Calculated properties

With PET-MAD-S 1.6 (machine-learned potential), we obtain for AsCaMg₂N (space group C2/m) a Debye temperature from elastic wave velocities of 459.9 K.
With DFT (LDA), we obtain for BiGaIrNi (100) (space group Pmn2₁) (3.9-Å-thick slab) a N(E) within ~0.2 eV of EF of 0.569 states/eV per atom.